We ran DFT-HSE06 on a (110)-oriented MgNbPt₂ surface (P4/mmm) (t_film = 6.1 Å) (remark: doubtful: it includes the strain energy of another functional's geometry) and found that its surface energy is 2.03 J/m^2. We ran DFT-HSE06 on a (010)-oriented Au₂ZnAl₂ surface (Pmmn) (t_film = 10.8 Å) (remark: doubtful: it includes the strain energy of another functional's geometry) and found that its surface energy is 1.03 J/m^2.